Computed values

Calculations on Mg on amorphous HfSiO4 with r2SCAN (remark: a learned potential made the glass) yield a workfunction of the detached gate metal of 3.52 eV.

With r2SCAN, we obtain for Al3Ba on amorphous HfSiO4 (remark: a learned potential made the glass) a workfunction of the detached gate metal of 2.24 eV and an unrelaxed interfacial separation energy per unit area of 1.50 J m-2.

Calculations on an IrRe/a-HfO2 gate stack with r2SCAN (remark: a learned potential made the glass) yield a workfunction of the detached gate metal of 4.80 eV and an unrelaxed interfacial separation energy per unit area of 2.29 J m-2.

Calculations on a Pt3Ni/a-HfO2 gate stack with r2SCAN (remark: a learned potential made the glass) yield a workfunction of the detached gate metal of 5.16 eV and an unrelaxed interfacial separation energy per unit area of 1.85 J m-2.